copper tantalum palladium telluride Cu2TaPdTe4 (space group P-42m); r2SCAN; computed Eg: 0.00 eV
scandium hafnium oxide Sc2HfO5 (space group P-1); HSE06; computed Eg: 5.77 eV
(CO2)(SO2F2) (space group P4_2cm); HSE06; computed Eg: 7.71 eV
BeZnPo2 (space group I-42d); r2SCAN; computed Eg: 1.10 eV
cesium lutetium arsenide Cs3LuAs2 (space group Ibam); HSE06; computed Eg: 1.15 eV
Li4ZnGe2Te3S4 (space group C2); an optimally tuned hybrid with spin-orbit coupling; computed Eg: 3.06 eV
ZnO (space group Immm); HSE06; computed Eg: 2.40 eV [experiment: ZnO (phase not stated): band gap 3.35 eV (bulk, listed as optical band gap)]
actinium bismuth magnesium oxide Ac4Bi2MgO4 (space group I4/mmm); HSE06 with spin-orbit coupling; computed Eg: 0.11 eV
Ba3TaAs3Se (space group R3m); HSE06; computed Eg: 1.19 eV
SrPd3O6 (space group Cmmm); HSE06; computed Eg: 1.03 eV
Li16La7Co8InH64 (space group P-3m1); HSE06; computed Eg: 2.20 eV
lutetium gold oxide LuAuO2 (space group R-3m); HSE06; computed Eg: 3.52 eV